Cs<sub>4</sub>CdGa<sub>12</sub>Sb<sub>6</sub>P<sub>4</sub> (space group I-43m), temperature: 900, bands: hse06, carriers: electrons, doping: 19 | strained cells' levels (r²SCAN, without spin-orbit coupling) | electron deformation potential: 3.2 eV
HfNbBi2 (space group Amm2) | r²SCAN | ħω_p (r²SCAN): 2.17 eV | r2SCAN square-wire resistivity ρ (w = 8 nm, T = 300 K): 125.7 μΩ cm | phonon-limited resistivity at 77 K from the Ziman formula (r2SCAN): 18.06 μΩ cm | Drude momentum relaxation time at T = 300 K calculated with r²SCAN: 11.0 fs | phonon-limited temperature coefficient of resistivity α (r2SCAN, 300 K): 0.349 % per K | electrical resistivity anisotropy ratio (max/min): 1.29
ordered MgHg<sub>0.25</sub>Cd<sub>0.75</sub>ZnAs<sub>2</sub>(10-3) (space group C2/c) | r²SCAN (remark: perhaps lowered by a distortion) | surface energy σ: 0.5 J/m^2
ordered NiW<sub>0.5</sub>Mo<sub>0.5</sub>Se<sub>2</sub>Cl<sub>2</sub>(10-12) (space group P-6m2) | r²SCAN+rVV10 (remark: may be polar) | surface energy σ: 1.0 J/m^2
AgBO<sub>2</sub> (space group P4<sub>1</sub>2<sub>1</sub>2) | a learned potential, on a structure that the potential relaxed and DFT didn't | MLIP-relaxed volume (no DFT relaxation): 10.26 A^3/atom | E<sub>f</sub> (MLIP energy and geometry, not DFT-relaxed): -1.661 eV per atom | energy relative to competing phases from a machine-learning potential, on a geometry optimized with the potential but not with DFT: 91 meV per atom
SbS (space group P-3m1) | derived from Boltzmann transport at a constant relaxation time (r²SCAN's bands fitted to HSE06's, with spin-orbit coupling), and from Boltzmann transport with scattering in proportion to the density of states (r²SCAN's bands fitted to HSE06's, with spin-orbit coupling) | S (undoped, T = 300 K, consensus of the CRTA and DOS scattering models): -93 uV/K
Pt<sub>2</sub>Te<sub>3</sub> (space group R-3m), spin-orbit: if heavy | the Boltzmann equation for a metal (r²SCAN, scaled by Ziman's formula, with PBEsol's spin-orbit correction) | electrical resistivity due to phonon scattering at 77 K in the Ziman approximation, using r2SCAN with any correction for spin-orbit interaction: 6.43 μΩ cm
Ca<sub>2</sub>AlGeO<sub>6</sub>(10-2) (space group P2<sub>1</sub>/c) | r²SCAN+rVV10 | surface energy σ: 1.4 J/m^2
LiAg<sub>6</sub>Au (space group P4/mmm) | r²SCAN | magnetic moment per atom: 0.0 μ_B/atom
CdMnO3 (space group Pnma) | r²SCAN+U (remark: the magnetic order is undecided) | largest local moment: 2.71 μ_B | volume magnetization μ<sub>0M</sub>: 0.68 T | energy of the lowest non-ferromagnetic order relative to the ferromagnetic state: 1 meV per magnetic atom
Cu<sub>2</sub>Au(151) (space group Cmmm) | r²SCAN | work function: 4.8 eV
TlBiTe2 (space group P63/mmc) | r²SCAN+rVV10 (remark: without LO-TO splitting) | highest phonon wavenumber at q = 0 (without LO–TO splitting): 138 cm⁻¹
Zr6Ti2Re (space group C2/m), (111) surface | r²SCAN | surface energy σ: 1.8 J/m^2
CsNaY<sub>3</sub>(O<sub>2</sub>)F<sub>9</sub> (space group Ama2) | r²SCAN+rVV10 | volume: 16 A^3/atom
Nb<sub>2</sub>Ru<sub>6</sub>B (space group Fm-3m) | r²SCAN | ΔE<sub>f</sub>: -0.3 eV per atom
MgAlNOF<sub>6</sub> (space group Imma) | HSE06+D3 | volume: 12 A^3/atom